First-principles data

3C-SiC (F-43m), Ti on C's site, charge +1, 1 unpaired electron, Ti relaxed off the site, like an interstitial beside a vacancy; r²SCAN; interatomic distance from Ti to each of its 3 nearest C among the neighbours of Ti and of its original site: 2.17 Å; longitudinal force constant between Ti and each of the 3 nearest C atoms neighboring it or its starting site: 6.2 eV/Å²; interatomic distance from Ti to each of its 3 nearest Si among the neighbours of Ti and of its original site: 2.28 Å; longitudinal force constant between Ti and each of the 3 nearest Si atoms neighboring it or its starting site: 14.6 eV/Å²; Ti–Si distance (4th nearest Si among the neighbors of Ti and of its original site): 2.93 Å; longitudinal spring constant between titanium and its 4th nearest silicon atom among the neighbors of its relaxed and initial positions: 0.0 eV/Å²